| formula | symmetry | case | method | result | experiment |
|---|---|---|---|---|---|
| lautite (CuAsS) | - | (100) face, 16.8 Å film | DFT-LDA | specific surface energy 0.62 J/m2 | - |
| ordered Mg<sub>0.25</sub>Zn<sub>0.75</sub>I<sub>2</sub> | P-3m1, trigonal | - | rev-vdW-DF2 | bulk modulus B 20 GPa | - |
| Al6AsP5 | P31m | - | DFT (PBE) | m<sub>e</sub>* 0.33 m0 | - |
| Ni<sub>2</sub>LaNaO<sub>4</sub> | Amm2, orthorhombic | - | DFT (PBE) | average volume per atom 13.5 Å^3/atom | - |
| Al<sub>5</sub>Cu<sub>2</sub>Ag<sub>2</sub>Ni | Cm, monoclinic | (010) face, 8.2 Å film | r2SCAN meta-GGA | E<sub>vac</sub> − E<sub>F</sub> 4.70 eV | - |
| zircon (ZrSiO<sub>4</sub>) | - | - | HSE06@PBE | computed electronic band gap 6.89 eV | band gap 6.5 eV (body-centred tetragonal, approximate) |
| Zn3Pb | Pm-3m | - | r2SCAN meta-GGA | density of states within about 0.4 eV of the Fermi energy 0.384 states/eV per atom | - |
| NbTiN<sub>2</sub> | I4<sub>1</sub>/amd, tetragonal | (001) face, 4.3 Å film | DFT (PBE) | mean distance to the closest neighbouring atom 2.136 Å; separation of the film's two opposite outermost atomic planes 2.389 Å; minimum atomic pair distance r<sub>min</sub> 2.117 Å | - |